First-principles data

[PBEsol on r²SCAN geometries] one excess Bi atom in organosilicate low-k dielectric (SiCOH) with 1/4 of bridges as CH2, charge state 0, averaged over cells (remark: not checked against measurements; the glass is a bond-switching model; charge or spin leaves the guest in some cells; a saddle is unconfirmed): barrier to migrate 10 Å from its lowest site = 1.47 eV
[rev-vdW-DF2] a bilayer of H-MoSTe (S-Mo-Te from the bottom) on MoSe2 in AbA BaB stacking, sites lettered from the bottom, anions in capitals, strained to a common lattice (remark: not checked against measurements): valence band maximum relative to the vacuum above = -3.947 eV, conduction band minimum relative to the vacuum above = -3.531 eV
[rev-vdW-DF2//r²SCAN+rVV10] amorphous Si3N4 with surface densities of 4.3 NH2 and 4.3 NH per nm², RuO4 adsorbed on a full inhibitor layer of CF3COOH (bound by CF3COOH + NH2* → C2O2F3* + NH3; 3.4 per nm²), 1.16 nm² periodic slab model (remark: not checked against measurements; one patch of a glass that a learned potential made; the slab has a lower form): molecular adsorption energy (negative if bound) = -0.40 eV
[r²SCAN on HSE06 geometries] 4H-carborundum, N_i–O_i, 4H polytype, charge 0, spin 1/2, about Cs symmetry, nucleus: O with 1 C at 1.36 Å and 3 Si at 1.81 to 2.10 Å, part of the defect, 2.11 Å from the atom with the most spin (remark: this charge is never the stable one): quadrupole coupling eQVzz/h of ¹⁷O = -7.63 MHz, net spin on the atom (in its Voronoi cell) = 0.082 electrons